Simulation summary

1. La4ZnAl3 in P4/mmm: r2SCAN meta-GGA Im ε_inter at ħω = 0.5 eV 30, Im ε_inter at ħω = 0.75 eV 23, Im ε_inter at ħω = 1 eV 34, Im ε_inter at ħω = 1.25 eV 46, Im ε_inter at ħω = 1.5 eV 37, Im ε_inter at ħω = 2 eV 22
2. K₂TcI₄Cl₂ in C2/m: r2SCAN+rVV10 minimum Tc–Cl interatomic distance 2.36 Å, minimum Tc–I interatomic distance 2.74 Å, minimum K–Cl interatomic distance 3.20 Å
3. CrNbI₆ in Cm: r2SCAN+U+rVV10 me* (DOS) 2.0 m0, Nc at 300 K 7.1e+19 cm⁻³, energy difference from the first conduction band to the next with the same spin 0.10 eV, mh* 9.2 m0, DOS effective mass m*_DOS (holes) 9.2 m0, effective density of states in the valence band at 300 K 7.1e+20 cm⁻³
4. Bi₃GaSb₂O₁₁ in Pc: HSE06 hybrid DFT theoretical band gap 4.25 eV
5. Ce₃Si₆N₁₁ in P4bm: r2SCAN meta-GGA electron effective mass in the ab plane 14 m0
6. Nd₃CBr₅ in P-1: r2SCAN+rVV10 heat of formation -1.82 eV atom⁻¹
7. CaGeF4 in Amm2: r2SCAN meta-GGA shear modulus G 28.0 GPa, elastic modulus (E) 73.6 GPa, Poisson ratio 0.32, density 3.71 g/cm^3, bulk modulus 65.6 GPa, universal anisotropy 0.33
8. Ba₂LaRh₄Sb₃ in P-4m2: r2SCAN meta-GGA n(Rh 4d) per atom summed over filled states 8.6, occupied Rh 4d band centre relative to EF -2.30 eV, n(Sb 5s) per atom summed over filled states 1.6, occupied Sb 5s band centre relative to EF -9.81 eV, n(Sb 5p) per atom summed over filled states 3.7, occupied Sb 5p band centre relative to EF -3.32 eV